Calculated properties

formula, system, functional, remark, result
O/W(110) with 14.2 O per nm² added to the bare surface, "one impact of a neutral 15 eV Ar atom, θ = 0°, impact point 0.1 Å from the topmost atom, O, trajectory 0.11 Å from O sitting 1.2 Å above the top and 1.60 Å from top-level W, T = 0 K, depth measured downward from the host's top atom, negative above it", r²SCAN molecular dynamics, "one trajectory, not a mean", nearest-neighbor distance of the projectile at t = 1.3 fs 3.34 Å; nearest-neighbor distance of the projectile at t = 8.9 fs 2.70 Å; nearest-neighbor distance of the projectile at t = 16.6 fs 2.08 Å; nearest-neighbor distance of the projectile at t = 26.3 fs 1.69 Å; nearest-neighbor distance of the projectile at t = 28.1 fs 1.70 Å; nearest-neighbor distance of the projectile at t = 67.9 fs 2.22 Å
pristine Mo(110), "one impact of a neutral 50 eV Ar atom, 55° off-normal incidence, aimed along a line 1.26 Å from one top-layer Mo atom and 1.00 Å from another, substrate temperature 0 K, depths relative to the highest substrate atom, negative above it", r²SCAN molecular dynamics, "one trajectory, not a mean", nearest-neighbor distance of the projectile at t = 78.8 fs 4.55 Å